Computed values

Boltzmann equation in the hybrid HSE06 predicts that pyrochlore Lu2V2O7 in No. 227 (temperature: 300) has a mean width of the phonons, as a share of their frequency, at 300 K by the Boltzmann equation in HSE06 of 16.91 %.